Simulation summary

compound & symmetry & case & theory & calculated smallest direct gap [eV] \\
\hline
TaSbO5 & Cmcm & - & HSE06@PBE & 2.644 \\
AlB5P6 & P-62m & at 2 GPa & r2SCAN+D3(BJ) & 0.610 \\